Calculated properties

AM05 predicts that ordered K0.5Na0.5H (P4/mmm, No. 123) (remark: doubtful: it includes the strain energy of another functional's geometry) has an enthalpy of mixing ΔH_mix from the Fm-3m end members NaH and KH of 51.41 meV/atom.
DFT-PBE predicts that ordered K0.75Na0.25H (Pm-3m, No. 221) (remark: doubtful: the cell and its end members may not have kept one structure) has an enthalpy of mixing ΔH_mix from the Fm-3m end members NaH and KH of 35.62 meV/atom.